{"compound": "S1 Sc1 Se1(1 1 0) surface", "space_group": "No. 12", "system": "14.5 Å film", "method": "PBEsol", "calculated band gap [eV]": 0.39}